DFT results

According to revTPSS, Hf2ZrTi3C2N4 in Amm2 (remark: doubtful: it includes the strain energy of another functional's geometry) has an energy of mixing from HfZr2CN2 and HfTi2CN2 in the I4mm structure of 37.50 meV/atom.